compound, symmetry, functional, magnetization M [Bohr magnetons per atom]
Li5Ba2Cd12, R-3m, r2SCAN+rVV10, 0.00
Y₂Cu₂Ag, "P4/mbm, #127", r2SCAN+rVV10, 0.00
Sc₅Ru₆Sn, "Cmmm, #65", r²SCAN, 0.00
Y₃Si₆N₁₁, "P4bm, #100", HSE, 0.00
Ru2Ge3, P-4c2, r²SCAN, 0.00
colquiriite lithium calcium aluminium fluoride, -, PBE0, 0.00
TaSb₂ (tantalum diantimonide), "C2/m, #12", r²SCAN, 0.00
Ga₂Si₃O₉, "P6₃/mcm, #193", r²SCAN, 0.00